DFT results

compound; symmetry; functional; density [g/cm³]; cohesive energy [eV/atom]
ordered LiCd₀.₅Zn₀.₅InAsP; Fmm2; r2SCAN meta-GGA; 4.88; 2.76